At the r2SCAN+rVV10 level, a surface Ge atom (bonded to 2 Si and Ge, and to Zr of the adsorbate; 0.2 Å below the adsorbate-free surface's top heavy atom; one of 2 alike) beside intact adsorbed ZrCl4 on uncovered (100) face of Si₀.₅Ge₀.₅, reconstructed into asymmetric dimers with primitive (2×2) periodicity (0.82 nm⁻² coverage) (remark: one random arrangement of the alloy) shows a min. Ge-Si bond distance of 2.45 angstrom, a longest Ge–Si bond of 2.47 angstrom, a Ge-Ge bond distance of 2.50 angstrom and a length of the Ge-Zr bond to the adsorbed species of 2.97 angstrom.